First-principles data

## rhombohedral Ba2SrSi6 (#148)
PET-OMAD-S (machine-learned potential) results
formation enthalpy: -0.4 eV/atom

## Sr4YSc7O16 (Pm)
DFT (PBEsol) results
formation enthalpy: -3.4 eV/atom

## AuInAg2 (P4/mmm)
DFT (r2SCAN) results
formation enthalpy: 0.0 eV/atom

## tetragonal BeMgSi2P4 (#82)
PET-MAD-S 1.6 (machine-learned potential) results
formation enthalpy: -0.4 eV/atom

## Ca3Nb2O8 (R-3m)
DFT (r2SCAN) results
formation enthalpy: -3.1 eV/atom

## Fr2Na3BrCl4 (Cm)
DFT (r2SCAN) results
formation enthalpy: -2.1 eV/atom

## Mg2Hg2Se3Te (R3m)
revTPSS results
remark: doubtful: it includes the strain energy of another functional's geometry
formation enthalpy: -0.6 eV/atom

## hexagonal KSrCO3F (#187)
DFT (PBEsol) results
formation enthalpy: -2.5 eV/atom

## cubic MgTiIrZn (#216)
PET-OMAD-S (machine-learned potential) results
formation enthalpy: -0.5 eV/atom

## cubic TiAg3S4 (#215)
MACE-MPA-0 (machine-learned potential) results
formation enthalpy: -0.5 eV/atom

## Ti2NP (P63/mmc)
DFT-LDA results
formation enthalpy: -1.7 eV/atom

## trigonal LaLuCu2O4 (#164)
r2SCAN+rVV10 results
remark: doubtful: it includes the strain energy of another functional's geometry
formation enthalpy: -2.5 eV/atom

## monoclinic ordered Sn0.5Ge0.5S2 (#4)
DFT (PBEsol) results
formation enthalpy: -0.3 eV/atom

## orthorhombic Ti3Mo5 (#38)
PET-OMat-S (machine-learned potential) results
formation enthalpy: -0.1 eV/atom

## orthorhombic Ba2Y2AgAuSe2Te4 (#38)
vdW-DF3-opt1 results
formation enthalpy: -1.4 eV/atom

## rhombohedral V2IrC (#160)
r2SCAN+SOC results
formation enthalpy: -0.6 eV/atom

## monoclinic Lu2AgP2O (#12)
optB88-vdW results
remark: doubtful: it includes the strain energy of another functional's geometry
formation enthalpy: -1.7 eV/atom

## SrPbSe2 (R-3m)
optB88-vdW results
formation enthalpy: -1.5 eV/atom

## cubic LiYPtSn (#216)
DFT (r2SCAN) results
formation enthalpy: -1.0 eV/atom

## Sc3CoIn2 (P4/mmm)
DFT (r2SCAN) results
formation enthalpy: -0.5 eV/atom

## orthorhombic BaMgSe2 (#59)
r2SCAN+SOC results
formation enthalpy: -1.9 eV/atom

## cubic SrPt4Ag (#216)
r2SCAN+SOC results
formation enthalpy: -0.5 eV/atom

## rhombohedral Ge2Bi2STe4 (#160)
DFT-LDA results
formation enthalpy: -0.1 eV/atom

## Ba2SrSc (Pmmm)
DFT (PBEsol) results
formation enthalpy: 0.3 eV/atom